1. YPtCu (space group Cmcm): r²SCAN+rVV10 magnetic moment per atom 0.00 μ_B/atom
2. Y7Pt3 (space group P63mc): r2SCAN meta-GGA magnetic moment per atom 0.25 μ_B/atom